First-principles data

| formula | symmetry | functional | remark | highest Γ-point phonon frequency [cm⁻¹] |
|---|---|---|---|---|
| Fe6NiPd5 | Immm | MACE-MPA-0 (machine-learned potential) | without LO-TO splitting | 219 |